DFT results

1. KSc(SeO3)2 (space group Pnma): r2SCAN meta-GGA number of electrons in occupied 3p states per K atom 6.0, VBM-referenced center of mass of the occupied K 3p partial DOS -11.34 eV, number of electrons in occupied 3d states per Sc atom 1.2, VBM-referenced center of mass of the occupied Sc 3d partial DOS -3.26 eV, number of electrons in occupied 4p states per Se atom 2.1, VBM-referenced center of mass of the occupied Se 4p partial DOS -4.89 eV